At the r2SCAN+rVV10 level, RuO4 adsorbed on a full inhibitor layer of butylphosphonic acid (bound by BuPO3H2 → PC4H10O3* + ½ H2; 5.7 per nm²), less one molecule per cell, on bare Ru(0001) (1.57 nm² cell) (remark: not checked against measurements; it binds more strongly between the inhibitors; the adsorbed precursor is ionized, so this holds only at about one per cell; the reference layer relaxed to a lower form) shows an energy of molecular adsorption, with negative values meaning bound of -1.42 eV.
At the optB88-vdW//r2SCAN+rVV10 level, MoO2Cl2 adsorbed on a full inhibitor layer of CF3COOH (bound by CF3COOH + NH2* → C2O2F3* + NH3; 3.4 per nm²) on amorphous Si3N4 with 4.3 NH2 and 4.3 NH per nm² (1.16 nm² cell) (remark: not checked against measurements; one patch of a glass that a learned potential made; the slab has a lower form) shows an energy of molecular adsorption, with negative values meaning bound of -0.83 eV.